Cs3CuF6 (P-1), P = 6 GPa
functional: LDA+U
largest spin moment on one atom: 1.095 μB

HfSe3 (P21/m), +1.5% uniaxial strain along [010]
functional: HISS
computed smallest direct gap: 1.782 eV

ordered Cs2NaAs0.5P0.5 (P-6m2)
functional: r²SCAN
remark: without LO-TO splitting
highest zone-center phonon: 160 cm-1

1T-PtTe2, +1.5% [1-100]/[11-20] shear strain
functional: GGA-PBEsol
lowest optical phonon at the zone centre (negative if imaginary): 102.4 cm⁻¹

Sc3MnIn2 (P4/mmm)
functional: GGA-PBEsol
volume: 19.4 Å³/atom

KLi2PO3S (Cm)
functional: r²SCAN
electron effective mass: 0.49 m_e

Cs2GeF2Cl4 (I4/mmm), at 2 GPa
functional: HSE06
computed smallest direct gap: 4.266 eV

Co2In3 (P-3m1)
functional: LDA
density of states within about 0.2 eV of the Fermi level: 0.882 states/eV per atom
spin polarisation near the Fermi level: -32.85 %
largest spin moment on one atom: 0.446 μB

Mg4PdAg2 (R-3m)
functional: HSE06
computed band gap: 0.00 eV

ordered Ga0.25Al0.75Sb0.25As0.75 (R3m), -2.4% strain applied along the [1-100] axis
functional: PET-OMAD-S (machine-learned potential)
remark: without LO-TO splitting
highest zone-center phonon: 361 cm-1

CaPdRhGe2 (I-4m2)
functional: MS-B86bl
computed band gap: 0.00 eV

Ba2Cd3Ag (R-3m), with the lattice vectors of Ba2Mg3Ag
functional: rVV10
density of states within about 0.2 eV of the Fermi level: 0.906 states/eV per atom